compound; space group; system; theory; result
Ta2TiGe2Si4; C222; -; GGA-PBE; "average DOS within approximately ±0.4 eV of the Fermi level 0.286 states/eV per atom; mixing enthalpy with respect to C222 Ta3Ge2Si4 and C222 Ti3Ge2Si4 -27.00 meV atom⁻¹"
TaWS2Se2; P3m1; at a (0001) biaxial strain of -2.4%; PBE+D3(BJ); average DOS within approximately ±0.4 eV of the Fermi level 0.367 states/eV per atom